## InGaZnO4 in a low-density amorphous state at 5.24 g/cm³, O atom (bonded to 1 In, 1 Ga and 1 Zn; 2.85 Å from the defect) at an O vacancy holding one H (charge -1; as H on metal; the missing O was bonded to 2 In and 2 Zn; nearest metals Zn at 2.1 Å, In at 2.2 Å, In at 2.3 Å, Zn at 2.3 Å and Ga at 3.4 Å)
LAK on r²SCAN geometries results
remark: such values missed their lab check; a learned potential made the glass; it may ionize in a larger cell; metals trap two of the electrons, and in HSE06 such forms are almost never as stable as charge +1
¹⁷O NMR quadrupolar coupling parameter C_Q: 5.14 MHz

## single Co adatom on bare α-quartz SiO2(0001), closed by siloxane bridges
HSE06//r²SCAN+rVV10 results
remark: the same calculation in r2SCAN+rVV10 missed its lab check on barriers
hopping diffusion barrier E_hop along the lowest-barrier direction: 0.092 eV
adatom migration barrier for hopping in the second most favorable direction: 0.093 eV

## Si, substitutional Ga atom complexed with a C interstitial defect (Ga_Si–C_i), charge 0, C2v symmetry, local vibrational mode: the 2nd highest of 2, mainly a stretch of Ga-C
RPBE at r²SCAN's lattice results
harmonic frequency calculated in the 64-atom host supercell with one k-point: 627 cm-1

## RuCp2 adsorbed on β-Si3N4(0001) with 6.0 NH2 and 6.0 NH per nm², molecular adsorbate, areal density 0.67 nm⁻²
r²SCAN+rVV10 results
E_def,surf: 0.01 eV
adsorbate deformation energy: 0.00 eV
E_int between the deformed adsorbate and surface: -0.57 eV
nonlocal vdW term of the adsorption energy: -0.39 eV

## Ru(0001) (clean surface), ordered monolayer of the thiol C11H24S (R-SH → RS* + ½ H2, R = undecyl), 3.97 molecules per square nanometre, with 1 in the computational cell
rev-vdW-DF2 results
number of gauche defects in the chains: 0 per cell
average number of bonds to the surface: 3 per molecule
average S–Ru bond length (molecule–surface): 2.33 Å

## N2H4 adsorbed on Mo(110), with half a layer of O in threefold hollows (2×1), coverage 0.89 per nm², intact
r²SCAN+rVV10 results
net Bader charge of the adsorbate: 0.18 e
Φ(with adsorbate) − Φ(without adsorbate): -1.31 eV

## monoclinic HfO2, hafnium–oxygen divacancy (VHf–VO), charge -2, on the O site with 3 Hf at 2.04 to 2.14 Å, atom: Hf with 7 O at 2.00 to 2.34 Å, 3.3 Å from the defect
r²SCAN ΔSCF results
remark: such values missed their lab check, which had only other elements; the frozen core may make Hf's shifts 10 to 20% too large
ΔE_B(Hf 4f) relative to the perfect crystal: -0.79 eV
initial-state term of ΔE_B(Hf 4f) (defective minus perfect crystal): -0.79 eV
final-state contribution to the Hf 4f core-level shift relative to the perfect crystal: 0.00 eV

## zinc-blende Ge0.5Si0.5, Ba-for-Ge substitution (BaGe)
DD-RSH-CAM results
remark: not converged with the cell's size
ZPL energy for electron capture by the 0 charge state: 0.55 eV
relaxation energy for electron capture in charge state 0: 0.21 eV
mean phonon energy ħω for electron capture at q = 0: 20 meV
classical barrier for nonradiative electron capture in the 0 charge state: 0.14 eV
emission peak energy for radiative electron capture in charge state 0: 0.34 eV
spectral width of the emission at room temperature (e⁻ capture, initial q = 0): 0.25 eV

## amorphous Al2O3 with 7.2×10¹⁴ OH/cm², reaction [C5HF6O2]* + MoCl5 → Cl* + [C5HF6O2]MoCl4 at a full inhibitor layer of hexafluoroacetylacetone (enol) (bound by Hhfac + OH* → C5HO2F6* + H2O; 2.7 per nm²), less one molecule per cell,, 1.11 nm² supercell
r²SCAN+rVV10 results
remark: not checked against measurements; one patch of a glass that a learned potential made; the separated products may be too high; the slab has a lower form
overall energy change of reaction from isolated reactants to isolated products: 0.36 eV